First-principles data

Crystal & System & Method & Remark & Result \\
\hline
amorphous In-Ga-Zn oxide (In:Ga:Zn = 1:1:4) & In atom (bonded to 5 O at 2.12 to 2.46 Å), defect-free, quenched sample 1 & LAK on r²SCAN geometries & such values missed their lab check, which had only other elements; a learned potential made the glass & quadrupole coupling C_Q of ¹¹⁵In -198 MHz \\
gaseous (CH3)2CHNCH & - & ωB97M-V//ωB97X-D3(BJ) & not checked against measurements & adiabatic ionization energy 6.00 eV \\